First-principles data

Q: What does MS-B86bl give for Ni4Pt3Fe in Immm?
A: The DOS within ~0.2 eV of EF is 0.837 states/eV per atom, the spin polarization near EF is -68.28 % and the max. atomic spin moment ms is 3.270 Bohr magnetons.